1. Nb₂TaCN₂ (Cm): SevenNet-l3i5 (machine-learned potential) bulk modulus K 294 GPa
2. ordered Sc₀.₅Ga₀.₅N (P3m1): PET-MAD-S 1.6 (machine-learned potential) bulk modulus K 154 GPa